Computed values

TiWMo2Si8 (space group P4/mmm, tetragonal), iron dopant on a molybdenum site (Fe_Mo), 1/8 substitution | DFT (PBEsol) | energy of substitution: 1.21 eV
Mg$_4$Rh$_2$Ag$_3$ (space group P-3m1, #164), neutral v$_{Rh}$ center, 36 atoms per supercell, pure elements as reference | TM (remark: doubtful: it includes the strain energy of another functional's geometry) | defect formation enthalpy ΔH$_f$: 1.18 eV
SbVS$_4$ (space group C2/m, #12) | r2SCAN+D3(BJ) | lattice parameter a: 13.06 Å | lattice parameter b: 3.494 Å | cell length c: 6.240 Å | mass density: 3.978 g/cc | average nearest-neighbor distance: 2.447 Å | lattice parameter β (conventional cell): 118.0 degrees
CdBr2, Tl substituting for Cd in a sheet, 1 in 12 | PBEsol+D3(BJ) | ionization potential: 5.85 eV